Computed values

Calculations on an interstitial O2 molecule in amorphous InGaZnO4 (cooled at 3 K/ps) (mean over sites beside voids) with HSE06 (remark: a learned potential made the glass; not checked against measurements; it may sooner change its charge at most sites; a lower hop is often missed; one hop doesn't show how mobile it is; the sites that gave a value needn't be typical) yield a minimum activation energy for a single O2 diffusion jump in the 0 charge state of 1.69 eV.
Calculations on interstitial O in amorphous In-Ga-Zn oxide (In:Ga:Zn = 1:4:1) (mean over sites) with r²SCAN (remark: a learned potential made the glass; not checked against measurements; it may sooner change its charge at most sites; a lower hop is often missed) yield a lowest single-hop barrier (charge 0, the O-O bond passes to another pair of O) of 1.04 eV.